First-principles data

1. t-HfO2 (100)/MoO3 (100) interface: r2SCAN+rVV10 ideal work of separation (W_sep) 0.70 J/m^2, shortest interatomic distance across the interface 2.21 Å, interface dipole (ID) -0.76 eV
2. Ru (0001) deposited on MoB (112) (α-MoB structure): r2SCAN+rVV10 separation work 4.73 J/m^2, adhesion energy Wad (capped at twice the metal's surface energy) 4.73 J/m^2, θc 63 °, metal–substrate distance 1.75 Å